With TASK, we obtain for oxygen vacancy near the a-HfO2/a-InGa3Zn2O8 interface (distance to interface 1 = 2.0 Å, in a-HfO2, nearest neighbors 3 × Hf, 1 × Zn) (remark: one site in one model; one charge is only metastable; a charge may be bound only by the small cell; the same calculation in HSE06 missed its lab check) a +1/0 CTL referenced to the VBM of amorphous InGa3Zn2O8 of 3.37 eV.
With hybrid DFT (HSE06), we obtain for oxygen-vacancy–hydrogen complex near the interface of an amorphous Al2O3 film on amorphous InGa3Zn2O8 (in the amorphous Al2O3, 0.7 Å away from interface 1) (remark: one site in one model; one charge is only metastable; the passivant doesn't stay bonded at the defect; includes a wider rearrangement of the stack; this method missed its lab check) a +3/+1 CTL referenced to the VBM of amorphous InGa3Zn2O8 of 3.21 eV.